Computed values

Crystal  System  Functional  Remark  Result
an isolated pair of neutral Al and In atoms  lowest electronic state found, relative to the separate atoms  scalar-relativistic LDA  not checked against measurements  interaction energy (1.8 Å apart) 2.827 eV; interaction energy (2 Å apart) 0.080 eV; interaction energy (2.2 Å apart) -1.213 eV; interaction energy (2.4 Å apart) -1.720 eV
vacuum-separated HfO₂ (001) slab containing 8 cation planes and constructed from the tetragonal structure (space group P42/nmc)  indexing cell 3.6 Å × 3.6 Å × 5.2 Å, H₂O uptake of 2 per 25 Å² per side  r²SCAN+rVV10  not checked against measurements; it may have no barrier to the lower form; sensitive to the arrangement of H; only metastable; the k-mesh can miss a band edge  ionisation energy (mean of both faces) 6.47 eV; electron affinity (mean of both faces) 1.69 eV; computed band gap (counting any surface states) 4.78 eV
the gas-phase dissociative electron attachment e⁻ + AsO(OH)2 → AsO(OH) + OH⁻  -  r²SCAN-D4//ωB97X-D3(BJ)  not checked against measurements  thermochemical threshold energy at 0 K 0.06 eV
bare AlN(101̄0) surface  surface Al atom (bonded to 3 N, and to O of the adsorbate; 0.1 Å above the adsorbate-free surface's top heavy atom) beside intact adsorbed CO2, θ = 1.08 nm⁻²  r²SCAN ΔSCF on r²SCAN+rVV10 geometries  its lab check passed, but had no case like this; its calibration, in a metal, may not carry over  core-level Al 2p3/2 binding energy (from the vacuum level of the adsorbate-free surface, calibrated to one measured line) 78.41 eV
gaseous Ru(chd)(CO)3  chd: 1,3-cyclohexadiene  PBE0-D3(BJ)  -  dipole moment 2.65 D; HOMO energy -6.57 eV; computed HOMO-LUMO gap 5.84 eV; zero-point energy 396.4 kJ/mol; standard entropy at 298 K 462 J/(mol K); harmonic wavenumber of the strongest infrared band 2092 cm-1
tetragonal P42/nmc phase of HfO₂ with 1.56% of the O sublattice left vacant without charge compensation  supercell of Hf₃₂O₆₃, σij = 0 for all components  r²SCAN+rVV10  not checked against measurements  shortest edge of the pseudocubic cell 5.043 Å; middle edge of the pseudocubic cell 5.044 Å; longest edge of the pseudocubic cell 5.171 Å
NHNH on the (101̄1) surface of ruthenium  -  detailed balance with unit sticking on r²SCAN+rVV10//rev-vdW-DF2  the same calculation in rev-vdW-DF2 missed its lab check on binding energies  log10 of the desorption rate constant in s⁻¹ (200 °C) -20.6; log10 of the desorption rate constant in s⁻¹ (300 °C) -13.9; log10 of the desorption rate constant in s⁻¹ (400 °C) -9.3
tetragonal (P42/nmc) HfO2 with Sm on 18.8% of the cation sites and compensating vacancies on 4.69% of the O sites  stress-free, one quasi-random Hf26Sm6O61 cell  r2SCAN  the same calculation in r2SCAN+rVV10 missed its lab check; the tetragonal cell is distorted, and is tetragonal only on average; the cell is held, and may deform if free; nearer to cubic than to tetragonal  mean static permittivity (at fixed strain) 29.8; lowest principal static permittivity (at fixed strain) 26.4; middle principal static permittivity (at fixed strain) 29.4; highest principal static permittivity (at fixed strain) 33.7